Computed values

MgPb2Se4Sn (space group #12) was studied in LDA (remark: doubtful: the gap is so narrow that the bands may be inverted), where its hole conductivity effective mass (directional harmonic mean) equals 0.160 m₀.
VInBiF6 (space group P3) was studied in LDA, where its max. atomic spin moment m_s equals 2.939 μB.
Within MACE-MPA-0 (machine-learned potential), α-SSn (+3% biaxial strain in (001), no Poisson relaxation) (remark: without LO-TO splitting) is found to have a top zone-centre optical mode of 293 cm^-1.
Within WC, CaGeIr2Si (space group #107) is found to have an electronic DOS in a window of about ±0.2 eV centered on the Fermi energy of 0.281 states/eV per atom.
CaMgSe2 (space group #123) was studied in HSE06, where its electron band mass equals 0.28 m₀.
Within rVV10, Nb2ReS8Zr (space group #156) (+1.6% biaxial strain in (0001), no Poisson relaxation) (remark: without LO-TO splitting) is found to have a top zone-centre optical mode of 381 cm^-1.
Within HSE12s, RuTa4W (space group #123) is found to have a calculated electronic band gap of 0.0 eV.
Within PBEsol, Al3Co2 (space group #139) is found to have a magnetization M of 0.2 μ_B/atom.